Calculated properties

At the SevenNet-0 (machine-learned potential) level, In2GaAl3P3N3 (Cm) shows a compression modulus of 82 GPa. According to MEAM (force field), the (001) facet of Co1 Cu2 (I4/mmm, tetragonal) (11.2 Å film) has a γ_surf of 1.39 J/m^2. According to PBE, the (001) facet of Ge2 Si1 Sn1 (C2/m, monoclinic) (7.1 Å film, hydrogen-capped) has a slab thickness between the outermost non-H nuclei of 6.667 Å and a smallest separation between two non-hydrogen atoms of 2.411 Å. According to PET-MAD-S 1.6 (machine-learned potential), the (111) facet of Cu3Au-type TiZn3 (6.7 Å film) has a γ_surf of 1.64 J/m^2.